First-principles data

MgO [Fm-3m], interstitial Sn, in the lowest form on its migration path / DFT-PBEsol (remark: not checked against measurements) / lowest principal value of the defect elastic dipole, q = +2, Fermi energy at the valence-band maximum (expansion positive) 36.5 eV / second-largest principal value of the elastic dipole tensor Pij at q = +2 with the Fermi level at the valence band edge (positive sign for expansion) 36.5 eV / largest elastic dipole eigenvalue at charge +2, Fermi energy at the valence-band maximum (positive if the lattice expands) 43.4 eV
a-In-Zn-O (cation ratio In:Zn = 1:5), O atom (bonded to 1 In and 3 Zn; 3.39 Å from the defect) at an O vacancy with one H 2.3 Å away (charge -1; as H on metal; the missing O was bonded to 1 In and 4 Zn; the metals nearest to the vacant site are Zn at 1.5 Å, Zn at 1.7 Å, Zn at 2.0 Å, Zn at 2.4 Å and In at 2.4 Å) / DFT-r2SCAN (remark: such values missed their lab check; a learned potential made the glass; it may ionize in a larger cell; metals trap two of the electrons, and in HSE06 such forms are almost never as stable as charge +1) / ¹⁷O NMR quadrupolar coupling parameter C_Q 2.05 MHz / ηQ 0.49
dissociation of adsorbed N2O into adsorbed NO and N on (CH3)3CN-precovered Mo(110) (2.9 (CH3)3CN per nm²), 1.75 nm² cell / harmonic transition-state theory on optB88-vdW//rev-vdW-DF2 (remark: the same calculation in rev-vdW-DF2 missed its lab check on clean surfaces' barriers) / common logarithm of the rate constant of the back reaction in s⁻¹ per site, at 300 °C and unit coverages -10.2 / log10 of the reactive sticking coefficient at 300 °C, neglecting site blocking by the layer 0.0
otherwise H-covered Si(110), band of the bend of SiH bonded to Ge and two Si (2 modes per cell) beside the reacting site before the step PH3(g) → PH2* + H* (at two bonded surface atoms (bare Ge and bare Ge)), 1.3 nm² cell / DFT-PBEsol (remark: not checked against measurements; rough, from few k-points) / in-plane infrared intensity Ix + Iy per cell 450 km/mol
atomic I adsorbed on Si-terminated CoSi2(111) precovered with 2.7 Me-amd per nm², 1.49 nm² cell, Me-amd: N,N'-dimethylacetamidinate / RPBE//rev-vdW-DF2 (remark: the same calculation in rev-vdW-DF2 missed its lab check on clean surfaces; the layer rearranges into a lower form than its reference; the layer has a lower arrangement that the search missed; the clean surface's cell may differ in width) / change in adsorption energy relative to the clean surface (positive = weaker binding) 0.07 eV
CeO2 [Fm-3m, no. 225], fluorite-type structure, in shear on (001) along [100], other stresses relaxed / DFT-PBEsol (remark: past the first instability in r2SCAN) / shear stress based on instantaneous area at a shear strain γ of 49% 16.6 GPa
solid Cr(C12H20N)2 (C12H20N has SMILES CC(C)(C)c1ccc(C(C)(C)C)[n-]1), molecular crystal, space group P-421c, 4 formula units per primitive cell / rev-vdW-DF2 / calculated density 1.197 g cm⁻³ / lattice constant a 8.605 Å / lattice constant c 30.614 Å
α-quartz GeO2 [P3121], interstitial Cu, in the lowest form on its migration path / DFT-r2SCAN (remark: a rival form or path lies close; the supercell may bias an open shell's anisotropy; not checked against measurements) / lowest principal value of the defect elastic dipole, q = +2, Fermi energy at the valence-band maximum (expansion positive) -1.3 eV / second-largest principal value of the elastic dipole tensor Pij at q = +2 with the Fermi level at the valence band edge (positive sign for expansion) 0.1 eV / largest elastic dipole eigenvalue at charge +2, Fermi energy at the valence-band maximum (positive if the lattice expands) 4.6 eV
fluorinated monoclinic HfO2(-111), with 18.3 F per nm², one impact of a neutral 25 eV Xe atom, incident along the normal, on a line that passes 1.14 Å from F 1.0 Å above the top and 1.30 Å from Hf 0.5 Å below the top, slab at 0 K, depths below the host's highest atom, negative above it / r2SCAN molecular dynamics (remark: the total energy wasn't well conserved; one trajectory, not a mean) / potential energy change ΔV at 66.1 fs along the trajectory 11.93 eV / potential energy change ΔV at 90.1 fs along the trajectory 13.80 eV / potential energy change ΔV at 165.1 fs along the trajectory 14.35 eV / potential energy change ΔV at 222.1 fs along the trajectory 10.58 eV / potential energy change ΔV at 249.1 fs along the trajectory 9.36 eV / potential energy change ΔV at 303.1 fs along the trajectory 8.28 eV
bare Cu(100), N atom (in C6H18N3Sn; bonded to 2 C and Sn; one of 2 alike) of reacted Sn(NMe2)4 (split into C6H18N3Sn (on Cu) and C2H6N (on Cu)), coverage 0.99 per nm² / r2SCAN ΔSCF on r2SCAN+rVV10 geometries (remark: its lab check passed, but had no case like this; other products may be lower) / N 1s binding energy (referenced to the Fermi level, calibrated to one measured line) 397.54 eV
amorphous InGaZnO4 quenched at 270 K/ps, Ga atom (with a share of the trapped electrons; neighbours O at 1.86, 1.86 and 1.87 Å; nearest metal Zn at 2.53 Å; 1.71 Å from the defect) at an O vacancy with one H 2.1 Å away (charge -1; as H on metal; the missing O was bonded to 1 Ga and 3 Zn; the metals nearest to the vacant site are Ga at 1.7 Å, Zn at 1.8 Å, Zn at 2.0 Å, Zn at 2.6 Å and Zn at 2.7 Å) / LAK on r2SCAN geometries (remark: such values missed their lab check; a learned potential made the glass; it may ionize in a larger cell; metals trap two of the electrons, and in HSE06 such forms are almost never as stable as charge +1; includes a lasting rearrangement of the glass; the sign means little, as η is near 1) / C_Q(⁷¹Ga) 6.0 MHz / ηQ 0.83
gas-phase reaction ReF6 + HI → ReF5I + HF / ωB97X-D3(BJ) / new Re–I bond length in the first product 2.56 Å / Mayer bond order (MBO) of the newly formed Re–I bond in the first product 1.31 / Hirshfeld atomic charge of rhenium in product 1 0.77 e / distance between the newly bonded H and F atoms in the second product 0.93 Å / Mayer bond index for the H-F bond formed in the second product 0.97